Formula & System & Theory & Remark & Result \\
\hline
InGaZnO$_{4}$ in the amorphous phase & O atom (bonded to 2 In and 1 Zn; 3.93 Å from the defect) at an O vacancy (charge +2; the missing O was bonded to 3 In; nearest metals In at 2.1 Å, In at 2.2 Å, In at 2.2 Å, Zn at 3.0 Å and In at 3.2 Å) & LAK on r2SCAN geometries & such values missed their lab check; a learned potential made the glass & oxygen-17 quadrupolar coupling C_Q 2.43 MHz \\
amorphous multicomponent oxide with In, Ga and Zn cations in a mole ratio of 3:1:2 & O atom (bonded to 2 In and 1 Zn at 1.89 to 2.17 Å), defect-free, quenched sample 2 & LAK on r2SCAN geometries & such values missed their lab check; a learned potential made the glass & oxygen-17 quadrupolar coupling C_Q 4.40 MHz \\
amorphous Ga-Zn mixed oxide with a molar Ga-to-Zn ratio of 5:1 & O atom (bonded to 2 Ga and 1 Zn at 1.83 to 1.96 Å), defect-free, quenched sample 1 & r2SCAN & such values missed their lab check; a learned potential made the glass & oxygen-17 quadrupolar coupling C_Q 4.84 MHz; electric field gradient asymmetry parameter 0.36 \\
amorphous multicomponent oxide with In, Ga and Zn cations in a mole ratio of 2:1:1 & O atom (of a hydroxyl; neighbours Ga at 1.94 Å (which has 5 O), In at 2.20 Å (6 O); H at 0.985 Å; 0.99 Å from the defect) at interstitial H (charge -1; as a hydroxyl; nearest metals Ga at 2.5 Å, Ga at 2.6 Å, In at 2.7 Å, In at 2.7 Å and In at 2.8 Å) & LAK on r2SCAN geometries & such values missed their lab check; a learned potential made the glass; metals trap two of the electrons, and in HSE06 such forms are almost never as stable as charge +1; includes a lasting rearrangement of the glass & oxygen-17 quadrupolar coupling C_Q -4.86 MHz; electric field gradient asymmetry parameter 0.68 \\